Computed values

At the HISS + transition-state theory with r2SCAN prefactors level, F on O's site in amorphous In-Ga oxide (In:Ga = 1:5) (mean over sites) (remark: a learned potential made the glass; not checked against measurements; a lower hop is often missed; one hop doesn't show how mobile it is) shows a log10 of the F jump frequency per second via the lowest-barrier path, q = +1, at 100 °C of -7.6, a log10 of the F jump frequency per second via the lowest-barrier path, q = +1, at 250 °C of -1.7 and a log10 of the F jump frequency per second via the lowest-barrier path, q = +1, at 400 °C of 1.5. According to RPBE ΔSCF on r2SCAN+rVV10 geometries, a surface Ta atom (bonded to 5 N, and to Cl of the adsorbate; 0.5 Å below the adsorbate-free surface's top heavy atom; one of 2 alike) beside reacted SOCl2 (split into OS (on Ta) and 2 × Cl (on Ta)) on clean cubic TaN(100) in a distorted geometry (surface concentration Γ = 0.65 nm⁻²) (remark: its lab check passed, but had no case like this; the thin slab distorts; the surface is metastable, as it has a lower form; the slab is probably too thin, so it may be 0.4 eV off; other products may be lower) has a Ta 4f7/2 CLS relative to the substrate component of 0.03 eV. According to r2SCAN with semicore states, an In atom (bonded to 6 O at 2.06 to 2.49 Å) in a-In-Ga-O (cation ratio In:Ga = 1:1) (pristine, quenched model 7) (remark: such values missed their lab check, which had only other elements; a learned potential made the glass) has a nuclear quadrupole interaction constant C_Q(¹¹⁵In) of 373 MHz. According to PBEsol ΔSCF on r2SCAN+rVV10 geometries, a Co atom (in a molecule with no bond to the surface; bonded to 5 C and Co; one of 2 alike) of intact adsorbed dicobalt hexacarbonyl tert-butylacetylene on β-Si3N4(0001) with 6.0 NH2 and 6.0 NH per nm² (coverage 0.67 per nm²) (remark: its lab check passed, but had no case like this; its calibration, in a metal, may not carry over; less sure, as electrons probably drifted into a level that the hole pulls down; less sure for a transition metal in a compound) has a Co 2p3/2 core-level binding energy (CLBE, from the surface's pre-adsorption vacuum level, aligned to one measured peak) of 785.79 eV. According to HSE06 ΔSCF on r2SCAN+rVV10 geometries, a Zn atom (bonded to 2 C, and to Hf of the surface) of intact adsorbed ZnEt2 on am-HfO2 with a surface F concentration of 6.7 at./nm² (surface concentration Γ = 0.84 nm⁻²) (remark: not checked against measurements; one small patch, and a learned potential made the glass; the surface is metastable, as it has a lower form; a bond of the surface opens) has a ΔEB(Zn 2p3/2) relative to Zn bonded to 2 C in gas-phase DEZ of -0.69 eV. According to RPBE, a Ge dangling bond backed by two Si and one Ge near the interface of SiO2 on relaxed Si0.5Ge0.5(001) (0.9 Å into the Si0.5Ge0.5 from interface 1, total charge 0, reaction: Ge-H + H′2 → Ge-H′ + HH′) (remark: one path at one site in one model; HSE06 and r2SCAN have different tops; the same calculation in HSE06 missed its lab check) has an activation barrier in the forward direction of 3.28 eV and an activation energy for the reverse reaction, Ea,r of 3.28 eV. According to HSE06+D3(BJ), an O vacancy with 2 N in place of 2 O beside it near the interface of amorphous HfO2 on monolayer MoS2 (1.1 Å into the amorphous HfO2 from interface 1) (remark: one site in one model; involves a charge at which two N have bonded as N2 or its anion; the defect moves or rebonds away from this site; this method missed its lab check) has an isotropic hyperfine coupling constant A_iso of the 14N nucleus with the most spin density, charge state +3 of 17.2 MHz. According to PBEsol, the band of the O-H stretch of hydrogen-bonded OH bonded to Si (the higher in wavenumber of 2 such; one mode per cell) at the reacting site before the step O-Mo(NMe2)3* → O-MoH(NMe2)2* + MeN=CH2 (earlier: Mo(NMe2)4 binds at O-H and loses NMe2 as HNMe2) on hydroxylated α-cristobalite SiO2(101) (single silanols, 4.9 OH/nm²) (1.6 nm² surface cell) (remark: such values missed their lab check in r2SCAN+rVV10) has an ω_harm of 3230 1/cm. At the LDA level, rock-salt-structured BaO with Ba-site Ca substitution (4 in 16 f.u.) (constant-strain, single-domain values at 0 K for one stress-free quasirandom P1 structure, pseudocubic axes ordered a ≤ b ≤ c) (remark: not checked against measurements; the cell is polar, so this may be a frozen ferroelectric's response) shows a ΔD/(ε0 ΔE) along a between E = ±1 MV/cm of 47.3, a P_ind at 1 MV/cm along the less polarizable of +a and −a of 3.81 μC/cm2, an energy stored per unit volume at 1 MV/cm along a, in the less easily polarised sense of 1.82 J/cm³, a dielectric polarisation induced along a by a 1 MV cm⁻¹ field in the higher-permittivity sense of 4.39 μC/cm2 and an ESD at 1 MV/cm along a (softer bias polarity) of 2.20 J/cm³. According to HSE06, a vacancy of Zn in zinc-blende ZnSe (F-43m) (in its lowest form at each charge) (remark: it may have changed its form; a charge isn't stable at this strain; not checked against measurements) has a (0/-1) transition level above the valence band maximum under -2% biaxial (001) in-plane strain, for the lowest-energy orientation of 0.669 eV. According to ωB97M-V/SMD//B3LYP-D4, the first transition state in the aqueous cleavage of the Si-N bond of Si(OPO(OH)2)(OH)2-NHSiH3 (a cluster model of nitride in phosphoric acid) by water (helped by NH3) (3 further explicit waters, etchant at 1 mol/L, associative path; at this point: Si-O forms and H transfer) has a Wiberg bond index of the Si–N bond to the leaving group of 0.51, an intrinsic atomic orbital (IAO) charge on the Si center of 1.89 e, an IAO charge q(N) of the leaving atom of -0.94 e and a Wiberg bond index of the forming Si–O bond of 0.17. According to HSE06 (partly with r2SCAN force constants) + T-matrix and Boltzmann transport, Co substituting for Zn (Co_{Zn}) in B4 zinc(II) oxide (1×10^20 uncharged defects per cm³, each with 3 unpaired electrons) (remark: the same calculation in r2SCAN missed its lab check; leaves out scattering by the defect's spin or reorientation; the change in the bonds probably reaches beyond the atoms calculated; the longest shear waves are probably too slow) has an average phonon-defect scattering rate at 0.5 THz due to force-constant changes only of 0.00046 ns⁻¹ and an average phonon-defect scattering rate at 1 THz due to force-constant changes only of 0.0056 ns⁻¹. At the PBEsol on r2SCAN geometries level, Au impurity in iridium dioxide (P4_2/mnm) (chemical-potential range limited by precipitation of the pure elements or by vacancies forming spontaneously, without other compounds as competing phases) (remark: the same calculation in r2SCAN missed its lab check; this route is in doubt) shows an Ir-rich equilibrium activation enthalpy of diffusion via V_Ir, with its most stable site as the zero of energy of 7.28 eV and an equilibrium Ea for Ir-vacancy-assisted diffusion from the ground-state site, O-rich of 4.63 eV. At the HSE06 level, the complex formed by vanadium substituting for Si and Al substituting for Si in 4H-silicon carbide (4H polytype, charge -1, spin 1/2, on the hexagonal site of Si and the quasi-cubic site of Si, about Cs symmetry, nucleus: Si with 4 C at 1.84 to 1.90 Å, 3.11 Å from the atom with the most spin, mean of 2 alike) (remark: the isotropic part lacks core polarization) shows a ²⁹Si A-tensor principal component of least magnitude of -24.8 MHz, a median-magnitude eigenvalue of A(²⁹Si) of -25.2 MHz and a ²⁹Si principal hyperfine coupling constant of largest magnitude of -29.9 MHz. According to r2SCAN+rVV10, Au substituting for Ge (Au_{Ge}) in orthorhombic germanium monoselenide has an unpaired-electron count n_unp at a net charge of 0 of 1, an unpaired-electron count n_unp at a net charge of -1 of 0.0, an unpaired-electron count n_unp at a net charge of -3 of 0.0 and a local magnetic moment on the Au atom in charge state 0, within its PAW sphere of 0.13 μB. At the RPBE level, O at a vacancy of Au near Au on Al's site in AuAl (P21/m) (replacing one 2e Al atom whose nearest neighbor is Au at 2.59 Å, cell with β = 92°) (remark: not checked against measurements) shows a formation energy relative to that of interstitial O next to a vacancy of Al, vacancy on the 2e Al site whose nearest neighbor is Au at 2.59 Å of -0.98 eV. At the HSE06 (relaxed in HSE06) level, amorphous indium silicon oxide (In:Si = 14:1 in atomic ratio) with interstitial hydrogen (EF at the CBM, referenced to ½H2) (remark: a learned potential made the glass; not checked against measurements) shows a site-to-site variation (standard deviation) of ΔHf for the defect with charge +1 of 0.16 eV and a standard deviation of the formation energy over sites in charge state -1 (only hydride configurations counted for charge -1) of 0.30 eV. According to transition-state theory with Eckart tunneling on ωB97M-V//ωB97X-D3(BJ), the gas-phase protolysis NbH3Cp2 + HI → NbH2Cp2I + H2 (remark: this method missed its lab check on rates) has a log10 k at 100 °C (high-pressure limit, k in cm³ molecule⁻¹ s⁻¹) of -18.7, a log10 k at 200 °C (high-pressure limit, k in cm³ molecule⁻¹ s⁻¹) of -17.3, a log10 k at 300 °C (high-pressure limit, k in cm³ molecule⁻¹ s⁻¹) of -16.4 and a log10 k at 400 °C (high-pressure limit, k in cm³ molecule⁻¹ s⁻¹) of -15.8. At the HSE06 level, substitutional Hg (Hg_{C}) in carbon (Fd-3m) (charge -1, spin 1/2, about C3v symmetry, nucleus: C with 4 C at 1.49 to 1.57 Å, 1.49 Å from the atom with the most spin, mean of 3 alike) shows a ¹³C hyperfine tensor eigenvalue with the smallest absolute value of -18.3 MHz, an intermediate-magnitude principal value of the ¹³C hyperfine tensor of -19.8 MHz, a largest-magnitude principal component of the carbon-13 HFC tensor of -21.4 MHz and a core contribution to A_iso(¹³C) of 1.92 MHz. At the r2SCAN+rVV10//rev-vdW-DF2 level, the reaction Cu(acac)2* → Cu(acac)* + acac* on the Al-terminated θ-CuAl2(001) surface predosed with 5.5 C2H5 per nm² (1.83 nm² cell, acac: acetylacetonate) (remark: the same calculation in rev-vdW-DF2 missed its lab check on clean surfaces' barriers; the surface itself rearranges; the layer rearranges into a higher form than its reference, and a lower one may exist; an adsorbed state may be short-lived; it may split as it lands) shows a transition-state energy relative to the adsorbed reactant of 0.51 eV. According to HSE06 ΔSCF on r2SCAN geometries, a Zn atom (neighbours O at 1.90, 1.98 and 1.98 Å; H at 1.67 Å; nearest metal Zn at 2.82 Å; 1.67 Å from the defect) at an O vacancy holding one H (charge +1; as H on metal; the missing O was bonded to 1 In and 3 Zn; nearest metals Zn at 1.8 Å, In at 2.1 Å, Zn at 2.5 Å, Zn at 2.6 Å and Zn at 2.9 Å) in a-In-Zn-O (cation ratio In:Zn = 1:3) (remark: not checked against measurements; a learned potential made the glass; without the cell's charged background, about 0.2 eV higher per unit of positive charge) has a ΔEB(Zn 2p) with respect to the pristine-film Zn average of 0.17 eV. According to r2SCAN+rVV10, the band of the antisymmetric deformation of CH3 bonded to N (mixed with the umbrella of CH3 bonded to N; 4 modes per cell) at the reacting site after the step SiMe3(NMe2) → SiMe3* + NMe2* on bare hexagonal La2O3(0001) (1.2 nm² cell) (remark: the product may have lower forms) has a weight of the assigned motion in the band of 77 %. At the r2SCAN+rVV10 level, O-deficient, Eu-doped monoclinic Hf0.5Zr0.5O2 (P21/c), 12.5% of cation sites holding Eu and 3.12% of O sites empty for charge neutrality (zero stress, one Hf14Zr14Eu4O62 special quasirandom structure (SQS)) (remark: not checked against measurements) shows a shortest edge length of the pseudo-cubic unit cell of 5.167 angstrom, an intermediate pseudo-cubic cell parameter of 5.235 angstrom and a long-axis lattice parameter of the pseudocubic cell of 5.317 angstrom. At the r²SCAN level, Si diffusion along the Σ9 (114)[1-10] symmetric tilt grain boundary in fcc Rh (remark: this method missed its lab check) shows an energy of substitutional Si above the most favourable Si configuration there of 0.00 eV, an E(Si_Rh + V_Rh pair) − E(most stable Si state there) of 0.93 eV and an energy difference between the Si interstitial or interstitialcy and the most stable state of Si there of 1.52 eV.